{"compound": "clean Si(001)-2×1 with rebonded SB steps", "system": "reaction Si2H6(g) → Si2H5* + H* (dissociative adsorption) at two neighbouring rebonded atoms at a step's foot (bare Si and bare Si), 4.73 nm² cell", "method": "r2SCAN+rVV10", "remark": "the steps were kept buckled, though a level form with spins is lower in some methods", "d(Si–Si) at the TS (bond formed) [angstrom]": 3.08, "d(H–Si) at the TS (bond formed) [angstrom]": 1.75, "transition-state interatomic distance of the Si–H bond broken in the reaction [angstrom]": 1.67, "lower bound on the imaginary vibrational wavenumber of the transition state [cm-1]": 87}